{"formula": "bare (110)-oriented tungsten surface", "case": "surface W atom (bonded to 10 W, and to C of the adsorbate; 0.1 Å above the adsorbate-free surface's top heavy atom; one of 3 alike) beside the adsorbed product of the step Co(C5H5)(CO)* → Co(C5H5)* + CO* (earlier: CoCp(CO)2 dissociates at its bond to CO), adsorbed at a surface density of 0.88 × 10¹⁴ per cm²", "xc": "r2SCAN+rVV10", "remark": "the product may have lower forms", "minimum bond distance r_min(W–W) [angstrom]": 2.73, "longest W–W bond length [angstrom]": 3.18, "bond length between surface W and adsorbate C [angstrom]": 1.98}
{"formula": "wurtzite AlN", "sg": "P63mc", "case": "Ti on Al's site next to interstitial H, net spin 0 μB at charge +2 and 1 μB at charge +1, in a metastable form at charge +2", "xc": "DD-r2SCAN", "remark": "one charge is never the lowest (negative U); the pair isn't bound at some charges; such values missed their lab check", "E_em^vert (e⁻ capture, initial q = +2) [eV]": 2.80, "vertical defect-to-conduction-band transition energy, initial charge +1 [eV]": 4.73, "vertical transition energy for radiative hole capture, initial charge state +1 [eV]": 1.92, "optical ionization energy (vertical) for hole detrapping from charge +2 [eV]": 3.85}
{"formula": "biaxially strained H-passivated Si(001)-2×1 (ε = −3.0%)", "case": "neutral N atom on Si's site, 2.22 nm² supercell", "xc": "r2SCAN+rVV10", "remark": "this method missed its lab check", "segregation energy from the ninth atomic layer to the top atomic layer, with that site's H gone to the gas as ½ H2 (negative if favourable) [eV]": -1.39}
{"formula": "reaction Ru(acac)2(CO)2* → Ru(acac)2(CO)* + CO* on Al-terminated RuAl(100) precovered with 2.5 CH3 per nm²", "case": "1.61 nm² cell, acac: acetylacetonate", "xc": "harmonic transition-state theory on r2SCAN+rVV10//rev-vdW-DF2", "remark": "the same calculation in rev-vdW-DF2 missed its lab check on clean surfaces' barriers; any barrier to entering the layer is left out; may be too fast, as any rise to the separated fragments isn't counted", "log10 γ (reaction probability per gas-phase collision with the surface, no blocking by the layer, 300 °C)": 0.0}
{"formula": "fcc Cu symmetric tilt Σ5 (310)/[001] GB with Nb solute", "case": "lowest-energy site, one solute atom per 0.81 nm²", "xc": "r²SCAN", "nearest Cu neighbor distance of the Nb solute [angstrom]": 2.67, "Q_Bader(Nb solute) [e]": 1.22, "Hirshfeld-projected local moment on the Nb impurity atom [Bohr magnetons]": 0.00, "site volume of the Nb solute from Voronoi tessellation [Å3]": 14.8}
{"formula": "dried amorphous SiO2, with strained, exposed Si and 1.4 free OH per nm²", "case": "C atom (bonded to 3 H and O; C-O 1.48 Å) of intact adsorbed SiPh(OMe)3, coverage 0.69 per nm²", "xc": "r2SCAN on r2SCAN+rVV10 geometries", "remark": "one small patch, and a learned potential made the glass; the surface is metastable, as it has a lower form; at best metastable, as a reacted form is lower", "net Bader charge of the carbon atom in the ground state [e]": 0.37, "QTAIM charge of C in the presence of the core hole, including the hole's charge [e]": -0.61, "increase in the adsorbate's Bader electron population with the core hole (an overestimate of the charge transfer)": 0.09}
{"formula": "intermediate of the gas-phase oxidative addition Ru(acac)2(CO) + N2H4 → Ru(acac)2(NH2)2(CO)", "case": "singlet, with both the old and the new bonds; acac: acetylacetonate", "xc": "ωB97M-V//ωB97X-D3(BJ)", "remark": "not checked against measurements", "H_rel (298 K, separated reactants as zero) [kJ/mol]": -36.9}
{"formula": "rutile GeO₂ (P42/mnm) doped with Cl on 3.12% of the O sites (2.2×10²¹ cm⁻³)", "case": "periodic charge-neutral doping, pristine r2SCAN lattice constants, SOC not included", "xc": "HSE06 on r2SCAN geometries", "remark": "this method missed its lab check", "band-filling shift of the absorption edge for as many electrons in the rigid bands of the dopant-free host [eV]": 1.897, "optical effective mass m*_opt from rigidly filling the undoped host's conduction band with as many electrons [m_0]": 0.531, "unscreened plasma energy of the undoped host in the rigid-band approximation at the same electron concentration [eV]": 2.41}
{"formula": "α-Al2O3", "sg": "R-3c", "case": "Ge on Al's site next to Hf on Al's site, in its lowest form at each charge", "xc": "r²SCAN", "remark": "not checked against measurements", "lowest principal value of the force dipole tensor at defect charge q = -2, Fermi level at the top of the valence band (positive when it dilates the crystal) [eV]": 16.7, "middle eigenvalue of the elastic dipole tensor, charge state -2, E_F at the valence band maximum (positive for lattice expansion) [eV]": 61.1, "largest principal value of the elastic dipole tensor in charge state -2 with the Fermi level at the VBM (positive for lattice expansion) [eV]": 61.1}
{"formula": "amorphous Ga-Zn oxide (Ga:Zn = 5:1)", "case": "Ga atom (bonded to 4 O; 2.38 Å from the defect) at interstitial H (charge +1; as a hydroxyl; nearest metals Ga at 2.4 Å, Ga at 2.4 Å, Ga at 2.8 Å, Ga at 3.0 Å and Ga at 3.1 Å)", "xc": "LAK on r2SCAN geometries", "remark": "such values missed their lab check; a learned potential made the glass; the sign means little, as η is near 1", "C_Q(⁷¹Ga) [MHz]": -12.7}
{"formula": "zinc blende AlN with Zn on 12.5% of the cation sites and Ge on 12.5% of the cation sites", "case": "stress-free, one quasi-random Al36Zn6Ge6N48 cell", "xc": "r2SCAN+rVV10", "remark": "not checked against measurements", "lattice parameter a [angstrom]": 4.397}
{"formula": "rutile TiO₂", "sg": "No. 136", "case": "Er_{Ti}", "xc": "HSE", "remark": "the host's gap is unsure; not checked against measurements; 4f levels left out", "transition level ε(+/-) measured from the VBM [eV]": 0.63, "transition level ε(+/-) measured down from the CBM [eV]": 2.78}
{"formula": "V2AlC", "sg": "P63/mmc", "case": "Mn dopant on a C site", "xc": "RPBE on r2SCAN geometries", "remark": "not checked against measurements", "solution energy of Mn relative to bulk Mn and diamond [eV]": 4.71}
{"formula": "F adsorbed on clean GaAs(110), coverage 17.7 nm⁻²", "case": "reaction 1/2 F2(g) → F(surface), 1.35 nm² surface cell", "xc": "RPBE//r2SCAN+rVV10", "remark": "r2SCAN+rVV10 missed its lab check on metals; a rebuilt layer, which a real surface needn't reach", "avg. reaction energy, zero to current coverage [eV]": -2.97, "average ΔE of reaction over the coverage range from 13.3 per nm² to the present coverage [eV]": -2.79}
{"formula": "monoclinic HfO₂", "sg": "No. 14", "case": "Sc_{Hf}-Si_{Hf}, charge 0, spin 1/2, about C1 symmetry, nucleus: Hf with 7 O at 2.03 to 2.25 Å, 2.21 Å from the atom with the most spin", "xc": "HSE", "remark": "a lower, rearranged state exists; the isotropic part lacks core polarization", "¹⁷⁷Hf principal hyperfine coupling constant (smallest in magnitude) [MHz]": -20.8, "¹⁷⁷Hf principal hyperfine coupling constant (middle by magnitude) [MHz]": -22.1, "largest-magnitude principal value of the ¹⁷⁷Hf hyperfine tensor [MHz]": -23.5}
{"formula": "CH₃CH(CH₃)OH* → CH₃CH(CH₃)O* + H* on Mo(110) already carrying 5.3 × 10¹⁴ Br adatoms/cm²", "case": "surface cell area 1.12 nm²", "xc": "r2SCAN+rVV10//rev-vdW-DF2", "remark": "the same calculation in rev-vdW-DF2 missed its lab check on clean surfaces' barriers", "transition-state energy relative to that on the clean surface, both referenced to the gas phase [eV]": 0.48}
{"formula": "tetragonal WSi₂", "sg": "No. 139", "case": "vacancy-assisted Sb migration, occupying the Si lattice site, associated with a missing Si atom", "xc": "r²SCAN", "remark": "this method missed its lab check; may not be converged with the cell's size", "diffusion activation energy at constant vacancy concentration [eV]": -0.03}
{"formula": "gaseous Te(SH)2", "case": "name: bis(sulfanyl)tellurium", "xc": "binary-encounter-Bethe (BEB) theory on Hartree-Fock orbitals with an ωB97M-V threshold", "remark": "this method missed its lab check", "maximum total ionisation cross section by electron impact [Å²]": 13.1}
{"formula": "reaction Ni(acac)2* → Ni(acac)* + acac* on Ni/Si-terminated NiSi(111) precovered with 3.9 I per nm²", "case": "1.54 nm² cell, acac: acetylacetonate", "xc": "r2SCAN+rVV10//rev-vdW-DF2", "remark": "the same calculation in rev-vdW-DF2 missed its lab check on clean surfaces' barriers; no saddle, and the path may rise further; DFT didn't follow the whole path", "forward barrier on the proposed reaction coordinate, measured from the adsorbed reactant [eV]": 0.35, "barrier along the proposed path, relative to the gas-phase reactant [eV]": -1.99}
{"formula": "RhCl(CO)₂* → Rh(CO)₂* + Cl* on Rh(111) already carrying 15.9 × 10¹⁴ Zn adatoms/cm²", "case": "surface cell area 1.01 nm²", "xc": "harmonic transition-state theory on rev-vdW-DF2", "remark": "this method missed its lab check on clean surfaces' barriers; it may split as it lands; may be too fast, as any rise to the separated fragments isn't counted", "log₁₀ of the forward rate constant k_f (s⁻¹) at 200 °C": 12.0, "log₁₀ of the forward rate constant k_f (s⁻¹) at 300 °C": 12.1, "log₁₀ of the forward rate constant k_f (s⁻¹) at 400 °C": 12.2}
{"formula": "amorphous In2O3", "case": "In atom (with a share of the trapped electrons; neighbours O at 2.09, 2.14, 2.14 and 2.28 Å; nearest metal In at 3.08 Å; 1.81 Å from the defect) at an O vacancy with one H 3.8 Å away (charge -1; as H on metal; the missing O was bonded to 3 In; the metals nearest to the vacant site are In at 1.8 Å, In at 1.9 Å, In at 2.2 Å, In at 3.5 Å and In at 3.5 Å)", "xc": "r²SCAN", "remark": "such values missed their lab check, which had only other elements; a learned potential made the glass; it may ionize in a larger cell; metals trap two of the electrons, and in HSE06 such forms are almost never as stable as charge +1", "quadrupole coupling constant C_Q of ¹¹⁵In [MHz]": -219, "η (EFG)": 0.82}
{"formula": "HfF₄(100) carrying one additional HfF₄ formula unit", "case": "reaction Hf(OCH3)* + F* + CH3OH(g) → Hf(OCH3)2* + HF(g) at the added Hf atom (originally bonded to 6 F), 1.52 nm² surface cell", "xc": "rev-vdW-DF2//r2SCAN+rVV10", "remark": "not checked against measurements", "energy of reaction for ligand uptake [eV]": 0.06}
{"formula": "the reaction SiHI2* → SiHI* + I* on Si-terminated HfSi(210) (axes b < c < a)", "xc": "rev-vdW-DF2", "remark": "not checked against measurements; an adsorbate has partly split", "reaction energy with each species adsorbed separately [eV]": -0.24}
{"formula": "reaction HfCl₄(AsH₃)(g) → HfCl₃(AsH₃)(g) + Cl(g)", "xc": "CCSD(T)//ωB97X-D3(BJ)", "remark": "not checked against measurements", "BDE(0 K) [eV]": 5.12}
{"formula": "(011̄2)-oriented InF₃ surface", "case": "ligand transfer F* + SOCl2 → Cl* + SOFCl, which hands Cl to a top In atom (originally bonded to 6 F), 1.17 nm² surface cell", "xc": "HSE06-D3(BJ)//r2SCAN+rVV10", "remark": "r2SCAN+rVV10 missed its lab check on barriers; the barrier may be largely the molecule's release from another site", "energy barrier from the adsorbed state [eV]": 0.67, "energy of the TS referenced to the separated reactants [eV]": 0.07, "reverse reaction barrier with the products still adsorbed [eV]": 0.63, "effective barrier including desorption, defined as the largest rise from any state to a later state [eV]": 0.67}
{"formula": "rutile GeO₂", "sg": "No. 136", "case": "Ir_{Ge}, lowest-energy configuration for each charge state", "xc": "DD-r2SCAN", "remark": "not checked against measurements", "relaxation volume ΔV_rel of the +1 charge state, Fermi energy at the valence band edge [Å3]": 4.3, "relaxation volume (charge state +1, electron reservoir at the CBM) [Å3]": 12.7}
{"formula": "4H-SiC", "case": "B_{Si}-P_{Si}, 4H polytype, charge 0, Cs symmetry, atom: the defect's P, with 4 C as neighbours", "xc": "r²SCAN", "remark": "the defect has a further local mode, which wasn't calculated", "ω_E (stiffest axis, all other atoms clamped) [cm^-1]": 518, "Einstein wavenumber along the intermediate principal axis (all other atoms fixed) [cm^-1]": 515, "ν̃_E (softest axis, all other atoms fixed) [cm^-1]": 493}
{"formula": "H_Ti in TiSi(210) (Si/Ti-terminated, site depth 0.4 Å)", "case": "axes b < c < a, H sits at the side of the vacancy, whose formation is included", "xc": "rev-vdW-DF2", "remark": "this method missed its lab check on pure metals", "substitution energy of H for Ti, H from gaseous ½ H₂, Ti returned to solid Ti [eV]": 1.96, "energy of segregation from the corresponding site 5.1 Å deep to this site (negative if favorable) [eV]": -1.23}
{"formula": "non-crystalline In–Ga–Zn oxide with [In]:[Ga]:[Zn] = 3:2:1", "case": "In atom (neighbours O at 2.04, 2.11, 2.23, 2.23 and 2.36 Å; H at 1.78 Å; nearest metal Ga at 3.09 Å; 1.78 Å from the defect) at interstitial H (charge -1; as H on metal; nearest metals In at 1.8 Å, In at 2.2 Å, Zn at 2.8 Å, In at 3.2 Å and Ga at 3.4 Å)", "xc": "r2SCAN ΔSCF", "remark": "not checked against measurements; a learned potential made the glass; usually not the lowest form at this charge; without the cell's charged background, about 0.2 eV higher per unit of positive charge", "In 3d XPS binding energy shift vs. the mean over In atoms in the defect-free film [eV]": -0.79}
{"formula": "amorphous In-Ga-Zn oxide (In:Ga:Zn = 1:1:2)", "case": "Zn atom (bonded to 4 O; 3.76 Å from the defect) at an O vacancy with one H 2.1 Å away (charge -1; as H on metal; the missing O was bonded to 2 Ga and 1 Zn; the metals nearest to the vacant site are Ga at 1.4 Å, Ga at 1.4 Å, Zn at 2.1 Å, In at 3.1 Å and Zn at 3.1 Å)", "xc": "HSE06 on r2SCAN geometries", "remark": "such values missed their lab check; a learned potential made the glass; metals trap two of the electrons, and in HSE06 such forms are almost never as stable as charge +1", "⁶⁷Zn NMR quadrupolar coupling parameter C_Q [MHz]": -11.2}
{"formula": "the reaction AlCl3* → AlCl2* + Cl* on Al/Co-terminated CoAl(110) precovered with 14.3 Al per nm²", "case": "0.91 nm² cell", "xc": "harmonic transition-state theory on optB88-vdW//rev-vdW-DF2", "remark": "the same calculation in rev-vdW-DF2 missed its lab check on clean surfaces' barriers; may be too fast, as any rise to the separated fragments isn't counted", "log₁₀ of the forward rate constant k_f (s⁻¹) at 200 °C": 11.2, "log₁₀ of the forward rate constant k_f (s⁻¹) at 300 °C": 11.5, "log₁₀ of the forward rate constant k_f (s⁻¹) at 400 °C": 11.7, "log10 γ at 300 °C, γ = reaction probability per gas-surface collision": 0.0}
{"formula": "AlCl₃F adsorbed on the Al-terminated Al₃Ta(110) surface pre-covered by 8.6 F nm⁻²", "case": "surface cell area 1.4 nm²", "xc": "optB88-vdW//rev-vdW-DF2", "remark": "the same calculation in rev-vdW-DF2 missed its lab check on clean surfaces; the surface itself rearranges; an adsorbed state may be short-lived; it binds differently on the clean surface", "weakening of adsorption relative to the clean surface (positive if weaker) [eV]": 0.27}